Calculated properties

1. 4H-SiC (P63mc), complex of chlorine substituting for carbon and interstitial fluorine, 4H polytype, charge +1, spin 1/2, on the hexagonal site of C, about C1 symmetry, nucleus: F with 1 Si at 1.75 Å, part of the defect, 2.81 Å from the atom with the most spin: DFT-HSE06 (remark: in a test radical the isotropic part was over 25% off the all-electron value) principal ¹⁹F hyperfine value (smallest in size) 1.86 MHz, principal ¹⁹F hyperfine value (middle in size) -2.50 MHz, principal ¹⁹F hyperfine value (largest in size) -4.15 MHz, core-polarization part of the isotropic ¹⁹F hyperfine coupling -0.36 MHz
2. HfZrO4 (Pc), C on O's site next to F on O's site, polar orthorhombic phase, Hf and Zr in alternate (001) planes, charge 0, spin 1/2, on the O site with 1 Hf and 2 Zr at a mean 2.11 Å and the O site with 2 Hf and 2 Zr at a mean 2.19 Å, about C1 symmetry, nucleus: F with 2 Zr at 2.20 to 2.28 Å, 1 Hf at 2.26 Å and 1 O at 2.44 Å, part of the defect, 2.82 Å from the atom with the most spin: DFT-HSE06 (remark: this charge is never the stable one; in a test radical the isotropic part was over 25% off the all-electron value) principal ¹⁹F hyperfine value (smallest in size) 0.65 MHz, principal ¹⁹F hyperfine value (middle in size) -5.47 MHz, principal ¹⁹F hyperfine value (largest in size) -8.80 MHz, core-polarization part of the isotropic ¹⁹F hyperfine coupling -0.25 MHz
3. anatase TiO2, complex of fluorine substituting for oxygen and yttrium substituting for titanium, charge +1, spin 1/2, about C2v symmetry, nucleus: F with 2 Ti at 2.16 to 2.18 Å and 1 Y at 2.22 Å, part of the defect, 4.55 Å from the atom with the most spin: DFT-HSE06 (remark: a lower, rearranged state exists; in a test radical the isotropic part was over 25% off the all-electron value) principal ¹⁹F hyperfine value (smallest in size) -3.53 MHz, principal ¹⁹F hyperfine value (middle in size) -3.67 MHz, principal ¹⁹F hyperfine value (largest in size) -3.91 MHz, core-polarization part of the isotropic ¹⁹F hyperfine coupling 0.58 MHz
4. wurtzite GaN (P63mc), In on Ga's site next to interstitial F, charge 0, spin 1/2, about C1 symmetry, nucleus: F with 2 Ga at 1.86 to 2.01 Å, part of the defect, 2.19 Å from the atom with the most spin: DFT-HSE06 (remark: this charge is never the stable one; in a test radical the isotropic part was over 25% off the all-electron value) principal ¹⁹F hyperfine value (smallest in size) 141 MHz, principal ¹⁹F hyperfine value (middle in size) 142 MHz, principal ¹⁹F hyperfine value (largest in size) 538 MHz, core-polarization part of the isotropic ¹⁹F hyperfine coupling -87.6 MHz